| Compound | Space group | Theory | Calculated electronic band gap [eV] |
|---|---|---|---|
| CrPtO₄ | I4₁md, No. 109 | hybrid DFT (HSE06) | 0.00 |